First-principles data

gas-phase dissociative ionization e⁻ + TiCpCl2 → TiCpCl + Cl⁺ + 2 e⁻ / r²SCAN-D4//ωB97X-D3(BJ) (remark: not checked against measurements) / thermochemical threshold energy at 0 K 17.62 eV
gas-phase dissociative electron attachment e⁻ + SnMe3I → SnMe2I⁻ + CH3 / r²SCAN-D4//ωB97X-D3(BJ) (remark: not checked against measurements) / thermochemical threshold energy at 0 K 0.24 eV
free-standing Hf0.5Zr0.5O2 slab (parent phase: tetragonal P42/nmc, orientation: (101), cation layers: 5), indexed on a 3.6 × 3.6 × 5.2 Å cell, Hf and Zr in alternate planes, in-plane lattice relaxed, with areas as cut, bare / r²SCAN+rVV10 (remark: the same calculation in HSE06 missed its lab check; the k-mesh can miss a band edge) / ionisation energy (from the bulk band edge, face with the higher vacuum level) 7.84 eV / ionisation energy (from the bulk band edge, face with the lower vacuum level) 7.71 eV
gas-phase DEA reaction GeH2Br2 + e⁻ → GeHBr2 + H⁻ / ωB97M-V//ωB97X-D3(BJ) (remark: not checked against measurements) / thermochemical threshold energy at 0 K 2.54 eV
nitrogen-on-oxygen substitutional defect in amorphous indium-gallium-zinc oxide (In:Ga:Zn molar ratio of 1:3:2), O site, first coordination shell in the undefected structure: 3 Ga at 1.87, 1.87, 1.88 Å / HSE06 (relaxed in HSE06) (remark: a learned potential made the glass; not checked against measurements, and a related check on crystals missed; one site in one model) / reaction energy of filling the O vacancy (negative if favourable) (from ½N2, charge 0 when empty and -1 when filled, Fermi level at the conduction band minimum) -1.05 eV
CCHCHCHCHC* ⟶ CHCHCHC* + CHC* dissociation on the mixed Ru/Si-terminated (110) facet of RuSi (CsCl type) / harmonic transition-state theory on optB88-vdW//rev-vdW-DF2 (remark: the same calculation in rev-vdW-DF2 missed its lab check on barriers) / log10 of the forward rate constant in s⁻¹ (200 °C) 0.2 / log10 of the forward rate constant in s⁻¹ (300 °C) 2.5 / log10 of the forward rate constant in s⁻¹ (400 °C) 4.1 / log10 of the backward rate constant in s⁻¹ (300 °C, per site at unit coverages) 9.0
h-boron nitride, Ca at the B position (Ca_B) / r²SCAN+rVV10 with HSE06 band edges (remark: such peaks were too low in GaN; this method missed its lab check on levels) / emission peak if radiative (electron capture at charge 0) 2.44 eV
NiSi(010) (clean surface, Pnma indexing, b = shortest axis), C atom (in CH3; bonded to 3 H, and to Si of the surface) of reacted Pt(MeCp)Me3 (split into C8H13Pt (on Si) and CH3 (on Si)), adsorbate coverage of 0.89 per nm² / r²SCAN+rVV10 (remark: the thin slab distorts; the surface is metastable, as it has a lower form; other products may be lower) / bond length C-H 1.09 Å / bond length C-Si (to the surface) 1.90 Å / height above the adsorbate-free surface's top heavy atom 1.9 Å
SiI3N(CH3)2 on the Si-terminated (110) surface of Mo5Si3 / RPBE//rev-vdW-DF2 (remark: the same calculation in rev-vdW-DF2 missed its lab check) / adsorption energy (negative if bound) 0.28 eV / formation energy (against CH4(g), NH3(g), SiH4(g), HI(g) and H2(g)) 0.50 eV
SiC (carborundum) in P63mc, tellurium substituting for silicon at a (0001) quadruple Shockley-type stacking fault, (4,4) in Zhdanov notation,, 4H, Zhdanov sequence towards the Si face, q = 0 / r²SCAN (remark: not checked against measurements) / segregation energy (on the site nearest the fault plane, negative if bound) -0.148 eV / segregation energy (on the lowest site near the fault, negative if bound) -0.295 eV
Co–PF3 bond cleavage in adsorbed Co(PF3), giving Co* + PF3*, on Co(0001) / optB88-vdW//rev-vdW-DF2 (remark: the same calculation in rev-vdW-DF2 missed its lab check; a bond is so stretched that an adsorbate may be little more than its pieces; a ligand is bound by another atom than usual; no saddle, as the path falls straight to the products; the top lies below the separated reactants or products) / energy of the proposed path's top above the adsorbed reactant -0.05 eV
bare Ru(0001) versus methylated amorphous SiO2 (a model of SiOCH), with 2.8 Si-CH3 and 1.4 OH per nm², initial uptake of bis(ethylcyclopentadienyl)ruthenium after the inhibitor acetic acid (100 Pa; a layer with a one-molecule gap in each cell wherever it stays, which leaves SiOCH with none), precursor at 10 Pa / transition-state theory on r²SCAN+rVV10 (no better than guessing on published processes) (remark: this method missed its lab check on sticking probabilities; first steps on ideal surfaces, not a film's selectivity; one patch of a glass that a learned potential made; the limits are for a further step that takes 1 s or no time; the slab may have a lower form; this approach missed its lab check on selectivity; uptake on Ru(0001) is rough; uptake on SiOCH may be too high) / lower limit of log10 of the uptake rate on Ru(0001) over that on SiOCH (150 °C) 10.7 / upper limit of log10 of the uptake rate on Ru(0001) over that on SiOCH (150 °C) 14.7
alpha-quartz SiO2 in P3221, C on O's site, charge 0, spin 1, about C1 symmetry, nucleus: C with 2 Si at 1.79 Å, part of the defect and with the most spin / HSE06 / isotropic ¹³C hyperfine coupling a 99.8 MHz / axial ¹³C hyperfine coupling b (A∥ = a + 2b) -36.9 MHz / net spin on the atom (in its Voronoi cell) 1.700 electrons / net s spin on the atom (in its PAW sphere) 0.057 electrons / net p spin on the atom (in its PAW sphere) 0.803 electrons
the aqueous oxidation of the Si-Ge bond of Si(GeH3)(OH)2-GeH3 (a cluster model of SiGe) by HO2⁻, 3 further explicit waters, etchant at 1 mol/L, multistep oxidation / LC-ωPBE-D3(BJ)/SMD//B3LYP-D4 (remark: this method missed its lab check; the change with temperature is unreliable; ωB97M-V's barriers for Ge and SiGe are far above those from measured etch rates) / log10 of the Eyring rate per bond in s⁻¹ (80 °C, 1 mol/L of etchant) 4.8
gaseous Ir(iPr-amd)(CO)⁺, doublet, cation of: carbonyl(N,N'-diisopropylacetamidinato)iridium / ωB97X-D3(BJ) / Hirshfeld charge on the Ir atom 0.32 e / Hirshfeld charge on the N,N'-diisopropylacetamidinato ligand 0.58 e / Hirshfeld charge on the carbonyl ligand 0.10 e / Hirshfeld spin population on the Ir atom 0.61 / Hirshfeld spin population on the N,N'-diisopropylacetamidinato ligand 0.39 / Hirshfeld spin population on the carbonyl ligand -0.01
amorphous Al2O3 with 7.2 F per nm², reaction Al* + F* + H(Me2amd)(g) → Al(Me2amd)* + HF(g) (Me2amd = N,N'-dimethylacetamidinate) at a top Al atom (originally bonded to 2 O and 2 F), 1.11 nm² cell / rev-vdW-DF2//r²SCAN+rVV10 (remark: not checked against measurements; one patch of a glass that a learned potential made; the surface is metastable, as it has a lower form) / reaction energy of the ligand's uptake -0.28 eV
gas-phase reaction Hf(NEt2)(OMe)3 → Hf(OMe)3 + NEt2 / ωB97M(2)//PBE0-D3(BJ) (remark: not checked against measurements) / bond dissociation enthalpy at 298 K 375.9 kJ/mol
H-loss step CH3CH2CH2CH* → CH3CH2CH2C* + H* on the ScSi(010) slab (Sc/Si-terminated, bulk cell edges c < a < b) / r²SCAN+rVV10//rev-vdW-DF2 (remark: the same calculation in rev-vdW-DF2 missed its lab check; the program warned about an electronic state) / activation barrier from the adsorbed reactant 0.93 eV
TiN (100), bare, MoOF4 adsorbed, A = 1.16 nm² per cell / r²SCAN+rVV10 / change in the cell's dipole moment on adsorption (positive if its positive end points outward) -1.34 e Å / change in work function on adsorption 2.04 eV / zero-point correction to the adsorption energy 0.00 eV / harmonic entropy of adsorption (250 °C, 1 bar) -191 J/(mol K)
indium zinc oxide (amorphous, 5 In per 1 Zn), In atom (bonded to 5 O; 2.99 Å from the defect) at interstitial H (charge +1; as a hydroxyl; nearest metals In at 2.6 Å, In at 2.7 Å, In at 2.9 Å, In at 3.0 Å and In at 3.2 Å) / r²SCAN (remark: not checked against measurements; a learned potential made the glass; without the cell's charged background, about 0.2 eV higher per unit of positive charge; with the core hole its sign may differ) / initial-state In 1s binding-energy shift (relative to its element's mean in the defect-free film) 0.18 eV / initial-state In 1s binding-energy shift (relative to the same atom without the defect) 0.14 eV
amorphous InGaZnO4 of low density (4.75 g/cm³), O atom (neighbours Zn at 1.94 Å (which has 4 O), Zn at 1.95 Å (4 O), Zn at 2.04 Å (4 O), In at 2.23 Å (3 O); 3.5 Å from the defect) at an O vacancy holding one H (charge -1; as H on metal; the missing O was bonded to 1 In, 1 Ga and 1 Zn; nearest metals In at 1.7 Å, Zn at 1.8 Å, Ga at 2.3 Å, In at 3.7 Å and In at 4.2 Å) / LAK ΔSCF on r²SCAN geometries (remark: not checked against measurements; a learned potential made the glass; metals trap two of the electrons, and in HSE06 such forms are almost never as stable as charge +1; without the cell's charged background, about 0.2 eV higher per unit of positive charge) / core-level O 1s binding-energy shift (relative to its element's mean in the defect-free film) -0.32 eV
La4As3 in I-43d, r2SCAN lattice parameters and atomic positions / HSE06 + Boltzmann transport with a constant mean free path (remark: not checked against measurements; without dispersion, so weakly bound layers or chains may lie too far apart) / transverse orbital magnetoresistance Δρ/ρ (averaged over three axes, with field times mean free path at 100 T nm) 2.5 % / transverse orbital magnetoresistance Δρ/ρ (averaged over three axes, with field times mean free path at 1000 T nm) 65 % / longitudinal orbital magnetoresistance Δρ/ρ (averaged over three axes, with field times mean free path at 100 T nm) 1.5 % / longitudinal orbital magnetoresistance Δρ/ρ (averaged over three axes, with field times mean free path at 1000 T nm) 14 %
the reaction cyclo[CH(O)CH2CH2CHCHCH]* → cyclo[CH(O)CH2CHCHCHCH]* + H* on Ru(10-15) / r²SCAN+rVV10//rev-vdW-DF2 (remark: the same calculation in rev-vdW-DF2 missed its lab check) / activation barrier from the adsorbed reactant 0.22 eV
amorphous mixed oxide of indium, gallium and zinc in the atomic proportions 1:3:6, Zn atom (bonded to 4 O; 2.47 Å from the defect) at interstitial H (charge -1; as a hydroxyl; nearest metals Zn at 2.5 Å, Zn at 2.5 Å, Zn at 2.6 Å, Zn at 2.8 Å and Zn at 3.0 Å) / HSE06 on r²SCAN geometries (remark: such values missed their lab check; a learned potential made the glass; it may ionize in a larger cell; metals trap two of the electrons, and in HSE06 such forms are almost never as stable as charge +1) / quadrupole coupling C_Q of ⁶⁷Zn -21.0 MHz
RuO2 (110), bare, inhibitor layer of aniline (bound by aniline → C6H6N* + H*), A = 1.18 nm², θ = 0.9 molecules nm⁻² / r²SCAN+rVV10 (remark: another form of the layer is likelier) / mean length of the N-Ru bonds to the surface 2.03 Å / mean length of the C-Ru bonds to the surface 2.44 Å / mean Bader charge of a molecule's largest adsorbed fragment -0.18 e / change in the cell's dipole moment from the uninhibited surface (positive if its positive end points outward) 0.49 e Å
fluorinated (111) surface of cubic bixbyite In2O3, 3.4 F atoms/nm², reaction In(CH3)2* + F* → In vacancy + InF(CH3)2(g) at a top In atom (originally bonded to 3 O and 3 F), surface area of 1.78 nm² per cell / HSE06-D3(BJ)//r²SCAN+rVV10 (remark: not checked against measurements; a state may be metastable) / desorption energy of the etch product 2.49 eV
gas-phase reaction AlH2(NMe2) → AlH2 + NMe2 / r²SCAN-D4//PBE0-D3(BJ) (remark: not checked against measurements) / bond dissociation enthalpy at 298 K 371.0 kJ/mol
H/Si(110) at 1 ML coverage (one H atop each surface Si), band of the bend of SiH bonded to three Si (8 modes per cell) at the reacting site after the step Si-H* + MoO2Cl2 → Si-MoO2Cl* + HCl, in-plane cell area of 1.3 nm² / PBEsol (remark: the product may have lower forms) / harmonic wavenumber (intensity-weighted mean) 591 cm-1
gas-phase dissociation MoCl2(OEt) → MoCl(OEt) + Cl / CCSD(T)//ωB97X-D3(BJ) (remark: not checked against measurements) / bond dissociation energy at 0 K 4.21 eV
HfSiO4 (hafnium(IV) silicate) in I41/amd, In at the Hf position (In_Hf) / DD-RSH-CAM (remark: this charge state isn't settled) / distance from the In atom to its nearest neighbour, O (charge +1) 2.07 Å / displacement of the In atom from the lattice site (charge +1) 0.26 Å / distance from the In atom to its nearest neighbour, O (charge 0) 2.12 Å / displacement of the In atom from the lattice site (charge 0) 0.14 Å / distance from the In atom to its nearest neighbour, O (charge -1) 2.16 Å / displacement of the In atom from the lattice site (charge -1) 0.00 Å
an O vacancy in amorphous In-Ga oxide (In:Ga = 3:1), 180-atom sample no. 7 / HSE06 (remark: a learned potential made the glass; not checked against measurements) / long-range migration barrier from the deepest site (charge +2) 1.51 eV
β-trisilicon tetranitride, C at the N position (C_N), charge 0, spin 1/2, on the N site with 3 Si at a mean 1.73 Å, about C3h symmetry, nucleus: Si with 3 N at 1.73 to 1.74 Å and 1 C at 1.81 Å, 1.81 Å from the atom with the most spin, mean of 3 alike / r²SCAN on HSE06 geometries (remark: the isotropic part lacks core polarization) / isotropic ²⁹Si hyperfine coupling a 37.6 MHz / axial ²⁹Si hyperfine coupling b (A∥ = a + 2b) -1.34 MHz